Simulation summary

GGA-PBEsol predicts that Hf substituting for In (Hf_In) in InP (charge +1) has a Hf-P bond length (4 nearest P atoms) of 2.51 angstrom and a force constant k of the Hf–P stretch (4 nearest P atoms) of 8.1 eV/Å².
GGA-PBEsol gives Hf on B's site in zinc-blende BP [F-43m] (charge +1, Hf relaxed off the site) (remark: from a small supercell, whose images affect the defect strongly) an interatomic distance from Hf to each of its 3 nearest P among the neighbours of Hf and of its original site of 2.32 angstrom, a Hf–P stretching force constant for the 3 nearest P atoms among the neighbors of Hf and of its initial site of 17.5 eV/Å², an interatomic distance from Hf to each of its 3 nearest B among the neighbours of Hf and of its original site of 2.54 angstrom, a Hf–B stretching force constant for the 3 nearest B atoms among the neighbors of Hf and of its initial site of 2.9 eV/Å², a hafnium–phosphorus separation for the 4th closest P in the combined coordination environment of Hf and its unrelaxed site of 2.72 angstrom and a radial force constant for the 4th shortest Hf–P contact (counting P atoms neighbouring Hf or its unrelaxed site) of 3.9 eV/Å².